DFT results

HfTa4C5 (C2/m), -0.8% uniaxial strain along [010]
functional: DFT (PBEsol)
calculated VBM–CBM gap: 0.00 eV

WMo₃SeTe₇ (No. 156), -0.75% biaxial strain in the (0001) plane
functional: PBE0@PBE
calculated VBM–CBM gap: 1.64 eV